First-principles data

clean Si0.5Ge0.5(100)-p(2×2) with asymmetric dimers after uptake of 6.5 Cl/nm², removal of one surface atom as SiCl4(g), cell area 1.23 nm² | r2SCAN+rVV10 (remark: not checked against measurements; an upper bound; one random arrangement of the alloy) | removal energy (at the easiest site found, with any ligands taken from the surface) 3.44 eV
a free-standing (001) film of 6 cation layers cut from monoclinic (P21/c) HfO2, 2×1 cell, bare, doped with 1 Nb for Hf and 1 N for O per 53 Å² cell, dopants in the outermost cation layer | r2SCAN+rVV10 (remark: not checked against measurements; the k-mesh can miss a band edge) | ionisation energy (face near the dopants) 7.35 eV | ionisation energy (far face) 7.35 eV | electron affinity (face near the dopants) 3.59 eV | electron affinity (far face) 3.59 eV | calculated band gap (counting any surface states) 3.8 eV
amorphous indium zinc oxide with an atomic In:Zn ratio of 1:5, O atom (bonded to 4 Zn; 3.09 Å from the defect) at interstitial H (charge -1; as H on metal; nearest metals Zn at 1.6 Å, Zn at 1.7 Å, Zn at 2.9 Å, Zn at 3.2 Å and Zn at 3.2 Å) | r²SCAN (remark: not checked against measurements; a learned potential made the glass; usually not the lowest form at this charge; includes a lasting rearrangement of the glass; without the cell's charged background, about 0.2 eV higher per unit of positive charge; with the core hole its sign may differ) | initial-state O 1s binding-energy shift (relative to its element's mean in the defect-free film) -0.34 eV | initial-state O 1s binding-energy shift (relative to the same atom without the defect) 0.06 eV
o-HfO2 [Pca2_1], Co interstitial | DD-RSH-CAM (remark: a lower state may be missing; less sure for a partly filled d or f shell; this method missed its lab check) | transition level above valence band (-1/-2) 6.44 eV | transition level below conduction band (-1/-2) 0.68 eV
gaseous Zr(OH), name: hydroxozirconium | binary-encounter-Bethe (BEB) theory on G0W0 levels//ωB97X-D3(BJ) (remark: not checked against measurements) | peak total electron-impact ionization cross section 9.22 Å² | electron energy at the peak of the ionization cross section 52 eV
adsorbed atomic Cl on Al/Rh-terminated, (110)-oriented RhAl predosed with P to a coverage of 7.9 × 10¹⁴ atoms/cm², A = 1.01 nm² | rev-vdW-DF2 (remark: the layer has a lower arrangement that the search missed; the search may have missed a lower arrangement of the layer) | shortest bond from adsorbate Cl to surface Al 2.21 Å
gaseous TiCl3(hmds), name: (bis(trimethylsilyl)amido)trichlorotitanium | binary-encounter-Bethe (BEB) theory on G0W0 levels//ωB97X-D3(BJ) (remark: not checked against measurements) | total electron-impact ionization cross section at 10 eV 0.0129 Å² | total electron-impact ionization cross section at 12 eV 0.771 Å² | total electron-impact ionization cross section at 15 eV 5.43 Å² | total electron-impact ionization cross section at 20 eV 15.6 Å² | total electron-impact ionization cross section at 30 eV 29.2 Å² | total electron-impact ionization cross section at 50 eV 39.6 Å²
W-doped Σ19(331)[1-10] symmetric tilt GB of fcc Cu, solute on the Cu site 3.3 Å away from the interface plane, boundary area of 1.11 nm² per solute atom | r²SCAN (remark: this method missed its lab check) | segregation energy from a substitutional site in bulk Cu (negative if bound) -0.07 eV